formula, functional, remark, result
"Ga₂O₃–In₂O₃–SnO₂ glass (37.9 mol% Ga₂O₃, 23.4 mol% In₂O₃, 38.7 mol% SnO₂)", r²SCAN+rVV10, a learned potential made the glass, clamped-ion relative permittivity 4.06; static relative permittivity 15.4
amorphous Si94Ca6 oxide, r²SCAN+rVV10, a learned potential made the glass, harmonic lattice specific heat C_V at 500 K 0.961 kJ/(kg K); harmonic lattice specific heat C_V at 600 K 1.03 kJ/(kg K)
Si₀.₆B₀.₃Al₀.₁O₁.₃₇₇N₀.₂₈₂ glass, r2SCAN, a learned potential made the glass, static relative permittivity 4.702
Si₇₃H₂₇ glass (2.090 g/cm3), r²SCAN+rVV10, a learned potential made the glass; this method failed its lab check; its conductivities tend to be low, "thermal conductivity (Allen-Feldman, 600 K) 0.608 W/m·K"